Calculated properties

Within PET-MAD-S 1.6 (machine-learned potential), Ba2SrCaTe4 (P2/m) is found to have an energy of mixing ΔE_mix (reference states: BaSrTe2 and BaCaTe2, both in space group R-3m) of 4.423 meV per atom.